Computed values

| Formula | Space group | System | Functional | Minimum direct gap from r²SCAN-based G₀W₀ [eV] | G₀W₀/r²SCAN gap difference E_g(direct) − E_g(fundamental) [eV] |
|---|---|---|---|---|---|
| tetragonal Ba₂O₆PbZr | P4/mbm | start: r²SCAN | G0W0 from r²SCAN | 2.11 | 0.00 |